InGa4Sb5 in Imm2, (100) surface, 4.4 Å film; r²SCAN; theoretical minimum direct band gap 1.463 eV
TaMo in C2/m, (100) slab, 4.0 Å thick layer; HISS (remark: doubtful); electron work function 4.17 eV
Ag3GeTe4 in Pmn21; r²SCAN; atomic volume 31.0 Å³/atom
Ca5Zn4Ge, (110) film, slab thickness of about 10 Å, indexed in the ordered cell, Ca atoms nearest the surface replaced with Sr; rev-vdW-DF2; density of electronic states g(E) within roughly 0.2 eV on either side of the Fermi level 0.805 states/eV per atom